Computed values

Compound; Symmetry; Functional; Remark; E_mix (ref. Cs5AgSe3 and Cs5AgS3, both P31m) [meV/atom]
AgCs5Se2S; Cm; HSE06+D3(BJ); doubtful: it includes the strain energy of another functional's geometry; -0.541